Calculated properties

Calculations on Sr2IrInC in P4/mmm with r2SCAN yield a shortest Ir–C distance of 1.94 Å, a shortest Sr–C distance of 2.78 Å and a shortest Sr–In distance of 3.39 Å.